| compound | symmetry | theory | result |
|---|---|---|---|
| BaCa3Mg4P4H4 | I4mm, No. 107 | r²SCAN | elastic stiffness c33 54.34 GPa; elastic stiffness c44 22.13 GPa; ν_H 0.242; longitudinal acoustic velocity (polycrystalline average) 5.578 km s⁻¹; polycrystalline transverse sound velocity 3.253 km s⁻¹; Debye temperature derived from elastic moduli 404.6 K |
| hexagonal ZrO | - | r²SCAN | elastic stiffness c33 380.4 GPa; elastic stiffness c44 138.9 GPa; ν_H 0.250; longitudinal acoustic velocity (polycrystalline average) 7.413 km s⁻¹; polycrystalline transverse sound velocity 4.282 km s⁻¹; Debye temperature derived from elastic moduli 603.7 K |
| W2PtCo2Si4 | P3m1, No. 156 | GGA-PBEsol | elastic stiffness c33 304.8 GPa; elastic stiffness c44 68.59 GPa; ν_H 0.376; longitudinal acoustic velocity (polycrystalline average) 5.351 km s⁻¹; polycrystalline transverse sound velocity 2.382 km s⁻¹; Debye temperature derived from elastic moduli 328.7 K |
| NaInSnF6 | P312, No. 149 | GGA-PBEsol | elastic stiffness c33 21.25 GPa; elastic stiffness c44 9.58 GPa; ν_H 0.344; longitudinal acoustic velocity (polycrystalline average) 2.977 km s⁻¹; polycrystalline transverse sound velocity 1.451 km s⁻¹; Debye temperature derived from elastic moduli 185.7 K |
| MgZn3SSe3 | P3m1, No. 156 | r²SCAN | elastic stiffness c33 123.1 GPa; elastic stiffness c44 20.16 GPa; ν_H 0.320; longitudinal acoustic velocity (polycrystalline average) 4.664 km s⁻¹; polycrystalline transverse sound velocity 2.401 km s⁻¹; Debye temperature derived from elastic moduli 282.9 K |
| Ti3V3MoCo | R-3 | GGA-PBEsol | elastic stiffness c33 178.1 GPa; elastic stiffness c44 42.26 GPa; ν_H 0.435; longitudinal acoustic velocity (polycrystalline average) 5.551 km s⁻¹; polycrystalline transverse sound velocity 1.881 km s⁻¹; Debye temperature derived from elastic moduli 264.3 K |
| CaCo2Si2 | I4/mmm | r²SCAN | elastic stiffness c33 170.7 GPa; elastic stiffness c44 95.49 GPa; ν_H 0.197; longitudinal acoustic velocity (polycrystalline average) 7.072 km s⁻¹; polycrystalline transverse sound velocity 4.343 km s⁻¹; Debye temperature derived from elastic moduli 581.6 K |
| CdLi2SiTe4 | I-42m, No. 121 | GGA-PBEsol | elastic stiffness c33 35.84 GPa; elastic stiffness c44 8.87 GPa; ν_H 0.348; longitudinal acoustic velocity (polycrystalline average) 3.060 km s⁻¹; polycrystalline transverse sound velocity 1.477 km s⁻¹; Debye temperature derived from elastic moduli 159.5 K |
| Sc3As2S | P-3m1 | r²SCAN | elastic stiffness c33 161.6 GPa; elastic stiffness c44 77.49 GPa; ν_H 0.219; longitudinal acoustic velocity (polycrystalline average) 6.359 km s⁻¹; polycrystalline transverse sound velocity 3.814 km s⁻¹; Debye temperature derived from elastic moduli 465.3 K |
| RbCuC2 | P42/mmc | GGA-PBEsol | elastic stiffness c33 17.12 GPa; elastic stiffness c44 2.88 GPa; ν_H 0.300 |
| In2MoO6 | I-42m | r²SCAN | elastic stiffness c33 246.5 GPa; elastic stiffness c44 44.55 GPa; ν_H 0.353; longitudinal acoustic velocity (polycrystalline average) 6.024 km s⁻¹; polycrystalline transverse sound velocity 2.870 km s⁻¹; Debye temperature derived from elastic moduli 409.4 K |
| C4Cl3CoO4Si | R3, No. 146 | r2SCAN+D3(BJ) | elastic stiffness c33 24.26 GPa; elastic stiffness c44 4.58 GPa; ν_H 0.317 |